{"formula": "PaGeAs", "sg": "#139", "xc": "r2SCAN", "net moment [μB/atom]": 0.00}
{"formula": "Hf3CoAl2C", "sg": "Fd-3m", "xc": "r2SCAN", "net moment [μB/atom]": 0.00}